Relaxed structures from a DFT study of the reaction AlH3(N(CH3)3)* → AlH2(N(CH3)3)* + H* on Al-terminated γ-TiAl(110) precovered with 6.6 I per nm²

They can include metastable forms and reference structures, such as a clean host or a free molecule. Learned potentials proposed many of the starting structures, and made any amorphous part.

A slab (Al48I9Ti36), relaxed in rev-vdW-DF2 with the first 48 atoms held:
93
Lattice="12.1905 0 0 -4.0635 11.2331 0 0 0 27.5" pbc="T T F"
Al 0 1.404 6
Al 4.064 1.404 6
Al 8.127 1.404 6
Al 0 4.212 6
Al 4.064 4.212 6
Al 8.127 4.212 6
Al 0 7.021 6
Al 4.064 7.021 6
Al 8.127 7.021 6
Al 0 9.829 6
Al 4.064 9.829 6
Al 8.127 9.829 6
Ti 2.032 0 7.404
Ti 6.095 0 7.404
Ti 10.159 0 7.404
Ti 2.032 2.808 7.404
Ti 6.095 2.808 7.404
Ti 10.159 2.808 7.404
Ti -2.032 5.617 7.404
Ti 2.032 5.617 7.404
Ti 6.095 5.617 7.404
Ti -2.032 8.425 7.404
Ti 2.032 8.425 7.404
Ti 6.095 8.425 7.404
Al 0 1.404 8.808
Al 4.064 1.404 8.808
Al 8.127 1.404 8.808
Al 0 4.212 8.808
Al 4.064 4.212 8.808
Al 8.127 4.212 8.808
Al 0 7.021 8.808
Al 4.064 7.021 8.808
Al 8.127 7.021 8.808
Al 0 9.829 8.808
Al 4.064 9.829 8.808
Al 8.127 9.829 8.808
Ti 2.032 0 10.212
Ti 6.095 0 10.212
Ti 10.159 0 10.212
Ti 2.032 2.808 10.212
Ti 6.095 2.808 10.212
Ti 10.159 2.808 10.212
Ti -2.032 5.617 10.212
Ti 2.032 5.617 10.212
Ti 6.095 5.617 10.212
Ti -2.032 8.425 10.212
Ti 2.032 8.425 10.212
Ti 6.095 8.425 10.212
Al 4.076 1.432 11.624
Al 8.107 1.385 11.577
Al 4.068 4.212 11.649
Al 8.136 4.228 11.58
Al -0.013 6.996 11.613
Al 4.079 6.988 11.595
Al 8.146 7.088 11.622
Al 0.008 9.826 11.642
Al 4.059 9.799 11.627
Al 8.15 9.855 11.596
Al -0.009 1.376 11.679
Al -0.019 4.189 11.671
Ti 6.199 5.691 12.947
Ti 6.092 0.015 12.977
Ti 10.063 2.745 12.983
Ti 6.107 2.844 12.955
Ti 2.033 5.535 13.04
Ti 10.098 5.685 13.009
Ti 2.063 8.261 12.959
Ti 2.195 0.079 13.134
Ti 2.017 2.744 13.071
Ti 6.071 8.433 13.141
Ti -1.983 8.501 13.109
Ti 5.918 11.217 13.157
Al 8.05 9.937 14.151
Al 7.951 1.407 14.439
Al 8.12 4.252 14.396
Al 4.077 6.92 14.376
Al -0.057 6.967 14.413
Al 3.674 9.774 14.401
Al -0.199 1.427 14.539
Al -0.513 4.203 14.479
Al 8.098 7.026 14.557
Al 0.524 9.801 14.579
Al 4.431 1.468 14.65
Al 5.106 4.235 14.946
I 1.964 4.14 15.501
I -2.028 9.982 15.74
I 5.729 9.722 16.038
I 8.101 2.832 16.776
I 0.885 8.066 16.839
I 4.728 5.779 17.078
I 8.567 6.873 17.134
I -0.194 1.558 17.184
I 4.304 1.394 17.273
